Computed values

| crystal | space group | functional | remark | result |
|---|---|---|---|---|
| Al2MgSe3Te | P1 | r2SCAN and r2SCAN+rVV10 | signs depend on the cell's orientation | linear electro-optic coefficient r41 -1.91 pm/V; linear electro-optic coefficient r52 -1.86 pm/V; linear electro-optic coefficient r63 -1.67 pm/V; linear electro-optic coefficient r11 -0.78 pm/V; linear electro-optic coefficient r53 -0.69 pm/V; linear electro-optic coefficient r23 -0.61 pm/V |
| Ge2LaRu2 | I4/mmm | r²SCAN | - | maximum phonon energy 35 meV |